Within r2SCAN, TiTa3CoOs3Sb4 in R3m is found to have a density of 12.36 g/cm³, an energy above the convex hull of competing phases of 34 meV/atom and a cohesive energy E<sub>c</sub> of 6.04 eV atom⁻¹.

Within r2SCAN, Reuss's bound at 300 K, MnGeO<sub>4</sub> in Cmmm is found to have a r2SCAN-calculated K<sub>Reuss</sub> at 300 K of 239.4 GPa.

Within TASK, CsZnF<sub>3</sub> in P6<sub>3</sub>/mmc is found to have a computed energy difference ΔE<sub>g</sub> between the smallest direct and fundamental band gaps in TASK of 0.00 eV.

W<sub>2</sub>Si<sub>3</sub>O<sub>12</sub> in Cccm was studied in PBEsol, where its formation energy per atom equals -2.50 eV atom⁻¹.